With r2SCAN+rVV10, we obtain for MoO2Cl2 adsorbed on a full inhibitor layer of benzotriazole (bound by benzotriazole + OH* → C6H4N3* + H2O; 3.6 per nm²) on amorphous Al2O3 with 7.2 OH per nm² (1.11 nm² cell) (remark: one patch of a glass that a learned potential made; the slab has a lower form) a shortest distance from the molecule's Mo to an inhibitor's C of 3.73 Å, a z(Mo, precursor) − z(top heavy atom, undisturbed layer) of 1.4 Å and a sum of the Bader net atomic charges over the adsorbed molecule of -0.02 e. With r2SCAN, we obtain for B trapped at a vacancy of Si in RuSi [Pm-3m] (remark: not checked against measurements) a log10 of the vacancy concentration per host atom required to trap 50% of the B at 100 °C of -20.3, a log10 of the vacancy concentration per host atom required to trap 50% of the B at 400 °C of -11.7 and a log10 of the vacancy concentration per host atom required to trap 50% of the B at 800 °C of -7.7. Calculations on B at a (10-11)[1-210] STGB in hcp Ru (interstitial, 7.6 solute atoms per nm²) with PBEsol + Landauer transport (remark: the same calculation in r2SCAN missed its lab check on pure metals' clean boundaries; the solute changed the boundary's structure; may not be converged) yield a change in specific resistance relative to the clean grain boundary of 0.25 fΩ m², a specific resistance (resistance × area) of 0.534 fΩ m², a mean electron reflectance of 46.3 % and a Landauer conductance divided by cross-sectional area of 0.8677 ×10¹⁵ S/m². Calculations on a single O-for-Cl substitution in a free-standing monolayer of beta-ZrNCl with dielectric-dependent range-separated hybrid r2SCAN yield a preferred charge state when the Fermi level lies at the middle of the band gap of -1 e, an upper limit of the stable charge-state range of 2 e and a minimum stable charge state of -1 e. With r2SCAN-D4/SMD//B3LYP-D4, we obtain for the aqueous cleavage of the Ti-N bond of Ti(NH2)3-NHTi(NH2)3 (a cluster model of a nitrogen-rich nitride of Ti) by HF (3 further explicit waters, etchant at 1 mol/L, a path on which the metal first binds the new group) (remark: this method missed its lab check; the change with temperature is unreliable; the metal has fewer neighbors than in many solids, so may react far more easily than its film; the metal may hold too few waters; ωB97M-V's barriers on metals are below measured ones; forms with a further bridge, which can be much lower, were left out) a common logarithm of the transition-state theory (TST) rate per bond per second in 1 molar etchant at 80 °C of 7.0. With optB88-vdW//r2SCAN+rVV10, we obtain for the reaction AcOH → OAc* + H* (by O-H scission; AcOH = acetic acid) on a-WO$_{3}$ surface (4.1 OH nm⁻²) representing the native oxide of tungsten (1.46 nm² cell) (remark: r2SCAN+rVV10 missed its lab check on barriers; a higher saddle may lie on the way; an unconfirmed saddle; one patch of a glass that a learned potential made) a ΔE‡ (from the adsorbed state) of 0.85 eV and a transition-state energy relative to the separated reactants of -0.34 eV. Calculations on the gas-phase ion-pair formation e⁻ + NHiPr → (CH3)2CNH⁺ + H⁻ + e⁻ (parent molecule: isopropylaminyl radical) with r2SCAN-D4//ωB97X-D3(BJ) (remark: not checked against measurements) yield a thermochemical threshold at 0 K of 9.21 eV. With RPBE//rev-vdW-DF2, we obtain for the reaction SiHI3* → SiI3* + H* on Si-terminated tetragonal WSi2(112) (remark: a pose with a barely broken bond is lower; further bonds break past the saddle; the reactant is unbound in this method, so this means little) a barrier height from the adsorbed reactant to the transition state of 0.27 eV.